{"formula": "H_i in amorphous InGaZnO4 with a low mass density of 5.24 g/cm³", "case": "168-atom cell, configuration 1", "xc": "HSE06 (relaxed in HSE06) + transition-state theory with r2SCAN prefactors", "remark": "a learned potential made the glass; the activation energy is too high, to judge by measurements", "base-10 logarithm of the defect diffusivity in cm²/s at 100 °C in the +1 charge state": -17.6, "base-10 logarithm of the defect diffusivity in cm²/s at 200 °C in the +1 charge state": -14.2, "base-10 logarithm of the defect diffusivity in cm²/s at 300 °C in the +1 charge state": -11.9, "base-10 logarithm of the defect diffusivity in cm²/s at 400 °C in the +1 charge state": -10.3}